Computed values

r2SCAN meta-GGA run on orthorhombic MoWTa2C4 [Pmm2], at the lattice parameters of Ta2WMoN4 finished: total EPC strength λ = 1.266, electron mean free path (EMFP) at 300 K = 2.632 nm
DFT (PBEsol) run on cubic SnNi4Zr [F-43m], at the lattice parameters of ZrNi4Zn finished: total EPC strength λ = 0.372, electron mean free path (EMFP) at 300 K = 4.160 nm
DFT (PBEsol) run on cubic Cu5Ca [F-43m] finished: total EPC strength λ = 0.305, electron mean free path (EMFP) at 300 K = 9.764 nm
DFT (PBEsol) run on orthorhombic ZnCuMg [Imma] finished: total EPC strength λ = 0.197, electron mean free path (EMFP) at 300 K = 25.61 nm
DFT (PBEsol) run on orthorhombic AgRh2V [Ama2] (remark: doubtful) finished: total EPC strength λ = 0.169, electron mean free path (EMFP) at 300 K = 7.289 nm
r2SCAN meta-GGA run on orthorhombic Al5TaTi2 [Pmm2] finished: total EPC strength λ = 0.274, electron mean free path (EMFP) at 300 K = 9.253 nm
DFT (PBEsol) run on CsCl-type LiPd [Pm-3m] finished: total EPC strength λ = 0.153, electron mean free path (EMFP) at 300 K = 30.92 nm
r2SCAN meta-GGA run on orthorhombic Co2MoNb [Cmmm] finished: total EPC strength λ = 0.668, electron mean free path (EMFP) at 300 K = 4.818 nm